rev-vdW-DF2 run on Sn2SH2 (C2/m) finished: mean distance from the S site to its 3 nearest neighbours = 2.712 Å
PBE+D3(BJ) run on MoReS4 (Cm) finished: mean distance from the S site to its 3 nearest neighbours = 2.403 Å
r²SCAN+D3(BJ) run on MoS2 (P21/m) finished: mean distance from the S site to its 3 nearest neighbours = 2.430 Å
PBE+D3(BJ) run on TaS2 (C2/m) finished: mean distance from the S site to its 3 nearest neighbours = 2.466 Å
PBE+D3(BJ) run on InGaS2 (Pm) finished: mean distance from the S site to its 3 nearest neighbours = 2.438 Å
rev-vdW-DF2 run on Sn₃GeS₈ (P2/m) finished: mean distance from the S site to its 3 nearest neighbours = 2.555 Å
PBE+D3(BJ) run on VPt₃S₈ (P2/m) finished: mean distance from the S site to its 3 nearest neighbours = 2.389 Å
r²SCAN+D3(BJ) run on NbW₃S₈ (Pm) finished: mean distance from the S site to its 3 nearest neighbours = 2.445 Å
PBE+D3(BJ) run on HfPt₃S₈ (C2/m) finished: mean distance from the S site to its 3 nearest neighbours = 2.439 Å
rVV10 run on ZrMoS₄ (P2/m) finished: mean distance from the S site to its 3 nearest neighbours = 2.523 Å
rev-vdW-DF2 run on SnGeS₂ (P2₁/m) finished: mean distance from the S site to its 3 nearest neighbours = 2.575 Å
rev-vdW-DF2 run on SnGe₃S₄ (Pm) finished: mean distance from the S site to its 3 nearest neighbours = 2.521 Å